- Au3FeTi8 (No. 123): r2SCAN imaginary part of the interband dielectric function at 3 eV 15, imaginary part of the interband dielectric function at 5 eV 7.9
- Nb2TaTi2B6 (No. 65): r2SCAN imaginary part of the interband dielectric function at 3 eV 16, imaginary part of the interband dielectric function at 5 eV 12
- ZnSr (No. 194): r2SCAN+rVV10 imaginary part of the interband dielectric function at 0.5 eV 45, imaginary part of the interband dielectric function at 0.75 eV 45, imaginary part of the interband dielectric function at 1 eV 37, imaginary part of the interband dielectric function at 1.25 eV 22, imaginary part of the interband dielectric function at 1.5 eV 17, imaginary part of the interband dielectric function at 2 eV 7.3
- BiSn3Te4 (R-3m): r2SCAN+rVV10 imaginary part of the interband dielectric function at 0.5 eV 78, imaginary part of the interband dielectric function at 0.75 eV 30, imaginary part of the interband dielectric function at 1 eV 33, imaginary part of the interband dielectric function at 1.25 eV 47, imaginary part of the interband dielectric function at 1.5 eV 73, imaginary part of the interband dielectric function at 2 eV 29
- SnRu5Zr2Si2 (No. 127): r2SCAN imaginary part of the interband dielectric function at 3 eV 21, imaginary part of the interband dielectric function at 5 eV 11
- CuPd2Ti (No. 123): r2SCAN imaginary part of the interband dielectric function at 3 eV 28, imaginary part of the interband dielectric function at 5 eV 7.9
- CuPtSr (No. 74): r2SCAN imaginary part of the interband dielectric function at 3 eV 10, imaginary part of the interband dielectric function at 5 eV 5.2
- Ir3Ge4 (No. 12): r2SCAN imaginary part of the interband dielectric function at 3 eV 12, imaginary part of the interband dielectric function at 5 eV 12
- Au3InSb (Cmcm): r2SCAN imaginary part of the interband dielectric function at 0.5 eV 34, imaginary part of the interband dielectric function at 0.75 eV 42, imaginary part of the interband dielectric function at 1 eV 36, imaginary part of the interband dielectric function at 1.25 eV 29, imaginary part of the interband dielectric function at 1.5 eV 28, imaginary part of the interband dielectric function at 2 eV 20
- Rh6IrCu (C2/m): r2SCAN imaginary part of the interband dielectric function at 3 eV 16, imaginary part of the interband dielectric function at 5 eV 4.4
- Ti6CS2 (No. 12): r2SCAN imaginary part of the interband dielectric function at 0.5 eV 66, imaginary part of the interband dielectric function at 0.75 eV 48, imaginary part of the interband dielectric function at 1 eV 36, imaginary part of the interband dielectric function at 1.25 eV 31, imaginary part of the interband dielectric function at 1.5 eV 28, imaginary part of the interband dielectric function at 2 eV 21
- Mo4V3 (No. 148): r2SCAN imaginary part of the interband dielectric function at 0.5 eV 58, imaginary part of the interband dielectric function at 0.75 eV 37, imaginary part of the interband dielectric function at 1 eV 33, imaginary part of the interband dielectric function at 1.25 eV 34, imaginary part of the interband dielectric function at 1.5 eV 31, imaginary part of the interband dielectric function at 2 eV 27
- AlCoTi (No. 194): r2SCAN imaginary part of the interband dielectric function at 0.5 eV 23, imaginary part of the interband dielectric function at 0.75 eV 32, imaginary part of the interband dielectric function at 1 eV 30, imaginary part of the interband dielectric function at 1.25 eV 32, imaginary part of the interband dielectric function at 1.5 eV 27, imaginary part of the interband dielectric function at 2 eV 29
- GaPdSi (No. 216): r2SCAN imaginary part of the interband dielectric function at 3 eV 17, imaginary part of the interband dielectric function at 5 eV 5.2
- Zn10Cu2Hf (No. 69): r2SCAN imaginary part of the interband dielectric function at 0.5 eV 78, imaginary part of the interband dielectric function at 0.75 eV 61, imaginary part of the interband dielectric function at 1 eV 47, imaginary part of the interband dielectric function at 1.25 eV 33, imaginary part of the interband dielectric function at 1.5 eV 24, imaginary part of the interband dielectric function at 2 eV 18
- Ga4ZnPd3La2 (No. 115): r2SCAN imaginary part of the interband dielectric function at 0.5 eV 89, imaginary part of the interband dielectric function at 0.75 eV 43, imaginary part of the interband dielectric function at 1 eV 33, imaginary part of the interband dielectric function at 1.25 eV 23, imaginary part of the interband dielectric function at 1.5 eV 21, imaginary part of the interband dielectric function at 2 eV 15
- Ni4ScP3 (No. 123): r2SCAN imaginary part of the interband dielectric function at 3 eV 12, imaginary part of the interband dielectric function at 5 eV 8.0
- La6As3P2Se (C2/m): r2SCAN+rVV10 imaginary part of the interband dielectric function at 0.5 eV 0.45, imaginary part of the interband dielectric function at 0.75 eV 0.19, imaginary part of the interband dielectric function at 1 eV 0.17, imaginary part of the interband dielectric function at 1.25 eV 1.0, imaginary part of the interband dielectric function at 1.5 eV 3.7, imaginary part of the interband dielectric function at 2 eV 7.3
- Y2RuZn16 (R3m): r2SCAN imaginary part of the interband dielectric function at 0.5 eV 113, imaginary part of the interband dielectric function at 0.75 eV 71, imaginary part of the interband dielectric function at 1 eV 55, imaginary part of the interband dielectric function at 1.25 eV 39, imaginary part of the interband dielectric function at 1.5 eV 30, imaginary part of the interband dielectric function at 2 eV 22
- Pd2Te3 (R-3c): r2SCAN+rVV10 imaginary part of the interband dielectric function at 3 eV 7.2, imaginary part of the interband dielectric function at 5 eV 4.4
- AlGaRh2 (No. 225): r2SCAN imaginary part of the interband dielectric function at 3 eV 12, imaginary part of the interband dielectric function at 5 eV 4.6
- Ag4Ca3Sr (No. 25): r2SCAN imaginary part of the interband dielectric function at 3 eV 3.0, imaginary part of the interband dielectric function at 5 eV 2.5
- Zn2AuMg (No. 63): r2SCAN imaginary part of the interband dielectric function at 3 eV 7.7, imaginary part of the interband dielectric function at 5 eV 3.1
- ZnAuAgBa (No. 160): r2SCAN imaginary part of the interband dielectric function at 0.5 eV 55, imaginary part of the interband dielectric function at 0.75 eV 47, imaginary part of the interband dielectric function at 1 eV 29, imaginary part of the interband dielectric function at 1.25 eV 17, imaginary part of the interband dielectric function at 1.5 eV 17, imaginary part of the interband dielectric function at 2 eV 9.0